Calculated properties

MgZn7Se8 (F-43m), C on Mg's site, an ordered alloy
functional: hybrid DFT (HSE06)
minimum C–Se interatomic distance in charge state +2: 2.04 Å
C off-site displacement, q = +2: 0.01 Å
minimum C–Se interatomic distance in charge state +1: 1.95 Å
C off-site displacement, q = +1: 0.53 Å
minimum C–Se interatomic distance in charge state 0: 2.21 Å
C off-site displacement, q = 0: 0.02 Å